| formula | space group | method | remark | result |
|---|---|---|---|---|
| hexagonal ErHg2 | P6/mmm, no. 191 | r2SCAN meta-GGA | 4f levels left out | N(EF) with SOC 0.50 per eV per atom |
| In3Ga2 | C2/c | r2SCAN meta-GGA | - | imaginary part of the interband dielectric function at 0.5 eV 133; imaginary part of the interband dielectric function at 0.75 eV 105; imaginary part of the interband dielectric function at 1 eV 84; imaginary part of the interband dielectric function at 1.25 eV 68; imaginary part of the interband dielectric function at 1.5 eV 48; imaginary part of the interband dielectric function at 2 eV 25 |